- tantalum oxide Ta$_{2}$O$_{5}$ [C2/m, no. 12], (010)-plane biaxial strain: -2.25%: WC hole effective mass (harmonic mean over directions) 1.240 m0